Simulation summary

At the r2SCAN+rVV10 level, the reaction MoCl5 → MoCl4* + Cl* at a full inhibitor layer of (dimethylamino)trimethylsilane (bound by SiMe3(NMe2) + H* → SiC3H9* + C2H7N; 2.7 per nm²), less one molecule per cell, on amorphous WO3 with an OH density of 4.1 nm⁻², as a model of native W oxide (simulation cell cross-section 1.46 nm²) (remark: not checked against measurements; from a constrained structure, not a true saddle; one patch of a glass that a learned potential made) shows an apparent activation energy relative to the separated reactants of -0.57 eV, an activation barrier from the adsorbed state of 0.32 eV and a change in transition-state energy on inhibition, inhibited minus uninhibited, most favourable site on each surface of 0.17 eV.